First-principles data

Q: What does r2SCAN give for a neutral vacant tantalum site (Vac_Ta) (site 1 of 2) in C3Si2Ta (space group Cm) (36-atom cell)?
A: The mean outward shift of the defect site's first shell of neighbours is 0.105 Å and the largest shift of a host atom is 0.379 Å.

Q: What does rev-vdW-DF2 give for a neutral Te vacancy in SnPtS3Te (space group P3m1) (24-atom cell)?
A: The mean outward shift of the defect site's first shell of neighbours is -0.202 Å and the largest shift of a host atom is 0.378 Å.

Q: What does r2SCAN give for neutral antisite silicon on the iron sublattice (Si_Fe) in Fe2Si3 (iron silicide) (space group P-3m1) (30-atom cell)?
A: The mean outward shift of the defect site's first shell of neighbours is 0.089 Å and the largest shift of a host atom is 0.266 Å.

Q: What does HSE06 give for a neutral vacant oxygen site (Vac_O) (site 1 of 3) in keatite (O2Si) (36-atom cell)?
A: The mean outward shift of the defect site's first shell of neighbours is -0.313 Å and the largest shift of a host atom is 0.412 Å.

Q: What does r2SCAN give for a neutral Cs-on-Rb antisite in Cs2RbGaF6 (space group Fm-3m) (40-atom cell)?
A: The mean outward shift of the defect site's first shell of neighbours is 0.034 Å and the largest shift of a host atom is 0.034 Å.

Q: What does r2SCAN give for a neutral vacant antimony site (Vac_Sb) in AsCaMg2Sb (space group P3m1) (45-atom cell)?
A: The mean outward shift of the defect site's first shell of neighbours is -0.070 Å and the largest shift of a host atom is 0.396 Å.

Task: estimate the r2SCAN result for a neutral vacant magnesium site (Vac_Mg) in MgMn2Pd5 intermetallic (space group I4/mmm) (32-atom cell).
Answer: mean outward shift of the defect site's first shell of neighbours -0.022 Å and largest shift of a host atom 0.049 Å

Task: estimate the r2SCAN result for neutral antisite indium on the gallium sublattice (In_Ga) (site 1 of 2) in InGa3Sb4 (indium gallium antimonide) (space group Pmm2) (32-atom cell).
Answer: mean outward shift of the defect site's first shell of neighbours 0.129 Å and largest shift of a host atom 0.132 Å

Task: estimate the r2SCAN result for a neutral vacant strontium site (Vac_Sr) in As3Cu4GeSr2 (space group P-4m2) (30-atom cell).
Answer: mean outward shift of the defect site's first shell of neighbours -0.047 Å and largest shift of a host atom 0.121 Å

Task: estimate the r2SCAN result for a neutral vacant palladium site (Vac_Pd) in Sr2Pd3Ge (strontium palladium germanide) (space group R-3m) (24-atom cell).
Answer: mean outward shift of the defect site's first shell of neighbours 0.002 Å and largest shift of a host atom 0.128 Å

Q: What does r2SCAN give for a neutral vacant thallium site (Vac_Tl) in Cs2TlCl5 (cesium thallium chloride) (space group I4mm) (32-atom cell)?
A: The mean outward shift of the defect site's first shell of neighbours is -0.521 Å and the largest shift of a host atom is 2.626 Å.

Task: estimate the r2SCAN result for a neutral vacant nickel site (Vac_Ni) (next to 1 Al, 3 La, 7 Ni and 1 Rh) in La2RhNi8Al intermetallic (space group Cmmm) (36-atom cell).
Answer: mean outward shift of the defect site's first shell of neighbours -0.005 Å and largest shift of a host atom 0.258 Å